Simulation summary

intermetallic Pd3NiAu2 [P4/mmm], alternating spin-up and spin-down (110) planes by DFT (r2SCAN) → density of states N(E) averaged over approximately E_F ± 0.4 eV 0.764 states/eV per atom, largest atomic spin magnetic moment 1.010 Bohr magnetons
intermetallic Cu3Mo13 [Amm2] by DFT (r2SCAN) → density of states N(E) averaged over approximately E_F ± 0.4 eV 0.768 states/eV per atom
Fe2Co4AlIn [P4/nmm] by DFT (r2SCAN) → density of states N(E) averaged over approximately E_F ± 0.4 eV 0.522 states/eV per atom, spin polarization around the Fermi energy -31.22 %, largest atomic spin magnetic moment 3.005 Bohr magnetons
NbVMo4 [P21/m] by vdW-DF2 → density of states N(E) averaged over approximately E_F ± 0.4 eV 0.589 states/eV per atom
Ga2SbAs [P-6m2] by BEEF-vdW → density of states N(E) averaged over approximately E_F ± 0.4 eV 0.468 states/eV per atom
CrV2CN2 [Fmmm], +1% (001) biaxial strain by hybrid DFT (HSE06) → density of states N(E) averaged over approximately E_F ± 0.4 eV 0.209 states/eV per atom, spin polarization around the Fermi energy 10.13 %, largest atomic spin magnetic moment 2.133 Bohr magnetons
lanthanum copper oxide (La2Cu2O5) [Pbam], +1.6% (100) biaxial strain by r2SCAN+SOC → density of states N(E) averaged over approximately E_F ± 0.4 eV 0.237 states/eV per atom
Nb4ZrSTe9 [Cm] by r2SCAN+rVV10 → density of states N(E) averaged over approximately E_F ± 0.4 eV 0.397 states/eV per atom
CdMnSi [P4/nmm] by HSEsol → density of states N(E) averaged over approximately E_F ± 0.4 eV 0.277 states/eV per atom, largest atomic spin magnetic moment 4.110 Bohr magnetons
lead selenide (Pb5Se6) [C2/m], lattice fixed to that of Sn5Se6 by BLYP → density of states N(E) averaged over approximately E_F ± 0.4 eV 0.533 states/eV per atom
HfNbZr2Ti4As4 [Amm2] by rMS-RPBEl → density of states N(E) averaged over approximately E_F ± 0.4 eV 0.599 states/eV per atom
μ-Nb7Ni6, at 10 GPa by DFT (r2SCAN) → density of states N(E) averaged over approximately E_F ± 0.4 eV 0.932 states/eV per atom
intermetallic CoNiAgAl3 [I4/mmm], I4/mmm-type order, 100% pairs of dissimilar atoms by DFT (PBEsol) → density of states N(E) averaged over approximately E_F ± 0.4 eV 0.505 states/eV per atom
Nb2SSeTe2 [P3m1] by rVV10 → density of states N(E) averaged over approximately E_F ± 0.4 eV 0.790 states/eV per atom
intermetallic Cr2MoAu12 [I4/m] by DFT (r2SCAN) → density of states N(E) averaged over approximately E_F ± 0.4 eV 0.513 states/eV per atom, spin polarization around the Fermi energy 43.87 %, largest atomic spin magnetic moment 3.880 Bohr magnetons
platinum nickel palladium selenide (Pt2NiPdSe8) [P-1] by r2SCAN+rVV10 → density of states N(E) averaged over approximately E_F ± 0.4 eV 0.339 states/eV per atom
4Hb-TaSe2, under uniaxial strain of -2.4% in the [11-20] direction by vdW-DF2 → density of states N(E) averaged over approximately E_F ± 0.4 eV 0.570 states/eV per atom
manganese iridium oxide (MnIr3O8) [R-3m], under uniaxial strain of -1% in the [11-20] direction by rev-vdW-DF2 → density of states N(E) averaged over approximately E_F ± 0.4 eV 0.696 states/eV per atom, spin polarization around the Fermi energy 1.68 %, largest atomic spin magnetic moment 2.826 Bohr magnetons, strain energy 0.843 meV/atom, stress along the uniaxial loading direction (positive for tension) -2.204 GPa
intermetallic Ti2W10Al3Cu [Fmm2], +4.5% (001) biaxial strain by HISS → density of states N(E) averaged over approximately E_F ± 0.4 eV 0.544 states/eV per atom
intermetallic Au3CoSn3 [R-3] by DFT (r2SCAN) → density of states N(E) averaged over approximately E_F ± 0.4 eV 0.425 states/eV per atom, spin polarization around the Fermi energy -16.91 %, largest atomic spin magnetic moment 1.653 Bohr magnetons
intermetallic CoRhNi10 [I4/mmm], sheared by +0.75% between the [001] and [110] axes by DFT (PBEsol) → density of states N(E) averaged over approximately E_F ± 0.4 eV 1.429 states/eV per atom, spin polarization around the Fermi energy -56.95 %, largest atomic spin magnetic moment 1.752 Bohr magnetons, strain energy 0.292 meV/atom, shear component of the stress tensor 1.163 GPa
intermetallic W4Cr3ReSn4 [Amm2] by hybrid DFT (HSE06) → density of states N(E) averaged over approximately E_F ± 0.4 eV 0.351 states/eV per atom
Sn5Ge6C [P3m1] by DFT (PBEsol) → density of states N(E) averaged over approximately E_F ± 0.4 eV 0.194 states/eV per atom
intermetallic Ti8AgPdZn2 [I4/mmm], +1% [001] uniaxial strain, lateral dimensions fixed by r2SCAN+D3(BJ)-ATM → density of states N(E) averaged over approximately E_F ± 0.4 eV 0.675 states/eV per atom, strain energy 0.778 meV/atom, stress along the uniaxial loading direction (positive for tension) 1.567 GPa